Computed values

At the PET-OMAD-S (machine-learned potential) level, GeBiGaTe4 (P2) shows a formation energy of -0.10 eV/atom.

At the PET-OMat-S (machine-learned potential) level, ZrHfInC (P-6m2) shows a volume of 18.1 Å³/atom.

According to DFT-PBEsol, antifluorite diberyllium carbide (+2.4% biaxial strain in the (110) plane) has a static dielectric constant of 15.9.

According to r²SCAN+rVV10, HgSiN2 (R-3m, no. 166) (at 2.5 GPa) (remark: doubtful) has a density of states within about 0.2 eV of the Fermi level of 0.068 states/eV per atom.

According to GFN1-xTB (tight binding), Pb2SeTe (Pm) (-3% biaxial strain in the (010) plane) has an energy relative to the unstrained cell of 21.67 meV/atom and a mean in-plane stress, positive in tension of -3.412 GPa.

According to SevenNet-l3i5+D3(BJ) (machine-learned potential), zinc-blende aluminum monophosphide (+1.2% biaxial strain in the (110) plane) has a lowest optical phonon at the zone centre (negative if imaginary) of 398.1 cm⁻¹.

Experimentally, unstrained Ga0.25Al0.75As (alloy, F-43m) has a smallest direct gap of 2.42 eV (300 K, Schottky barrier photoresponse). At the PBEsol+D3(BJ) level, ordered Ga0.25Al0.75As (Pm, no. 6) (+0.75% shear strain between [001] and [100]) shows a calculated smallest direct gap of 0.995 eV.

According to DFT-PBE, V2ZnO4 (I41/amd, no. 141) (+2.4% uniaxial strain along [110]) has a net magnetic moment of 0.00 μB/atom.

According to DFT-PBE, a sheet of LaYTe6 (+1.5% biaxial strain in its plane) has a work function of 5.01 eV.

According to B3PW91, ordered CdS0.25Se0.25Te0.5 (Pm, no. 6) has a calculated band gap of 1.23 eV.

At the DFT-PBE level, RuSbAs (Pmn21, no. 31) (remark: without LO-TO splitting) shows a highest zone-center phonon frequency of 272 cm-1.

At the SevenNet-0 (machine-learned potential) level, MoSi2-type AlAu2 (at 12 GPa) shows a volume of 15.7 Å³/atom.

At the DFT (LDA) level, KMgSb (P4/nmm) (-3% biaxial strain in the (001) plane) shows a mean electron effective mass of 0.14 m_e.

At the WC level, CuFeP (P-62m) (at 6 GPa) shows a net magnetic moment of 0.58 μB/atom.

At the DFT-PBEsol level, BAlNSb (Pmc21) shows a density of states within about 0.2 eV of the Fermi level of 0.118 states/eV per atom.

According to DFT-PBEsol, Al5CuMoW (P4/mmm, no. 123) has a volume of 14.4 Å³/atom.

According to PBE+rVV10L, CrTiPb2O6 (P4/mmm, no. 123) (remark: doubtful: it includes the strain energy of another functional's geometry) has a formation energy of -1.98 eV/atom.

At the DFT-r2SCAN level, TiRuBi2O6 (R3, no. 146) shows a hole mass (harmonic mean over directions) of 1.648 m_e.

At the PET-OMat-S (machine-learned potential) level, ordered Si0.5Ge0.5 (C2/m, no. 12) (-0.75% biaxial strain in the (100) plane) shows an energy relative to the unstrained cell of 1.252 meV/atom and a mean in-plane stress, positive in tension of -1.244 GPa.

According to MACE-MPA-0 (machine-learned potential), ordered Hg0.5Cd0.5Te (R3m, no. 160) has a volume of 36.9 Å³/atom.

According to SevenNet-0 (machine-learned potential), SiZr2TiO8 (I-4, no. 82) (remark: without LO-TO splitting) has a highest zone-center phonon frequency of 807 cm-1.

According to MACE-MPA-0 (machine-learned potential), Co3Rh3MoTi (P-4m2, no. 115) has a formation energy of -0.26 eV/atom.

Measurements on Pt3Fe (isoferroplatinum, Pm-3m) at ambient pressure find a density of 18.41 g/cm³ (calculated from X-ray cell). According to DFT-PBEsol, Pt3Fe (P4/mmm, no. 123) (at 4.5 GPa) has a lattice constant a of 3.844 Å, a lattice constant c of 3.801 Å, a density of 18.95 g/cm³, a mean distance to the nearest neighbour of 2.703 Å, a shortest distance from Fe to its first shell of neighbours of 2.703 Å and a longest distance from Fe to its first shell of neighbours of 2.718 Å.

According to DFT (LDA), ScTlRb2Br6 (Fm-3m, no. 225) (at 8 GPa) has a calculated smallest direct gap of 1.657 eV.